InN2Sc (C2/m) | GGA-PBE | shortest Sc–neighbor distance in the first coordination shell: 2.252 Å | longest Sc–neighbour distance in the first coordination sphere: 2.310 Å
In3N8Sc2Y3 (Pm) | GGA-PBE | shortest Sc–neighbor distance in the first coordination shell: 2.089 Å | longest Sc–neighbour distance in the first coordination sphere: 2.200 Å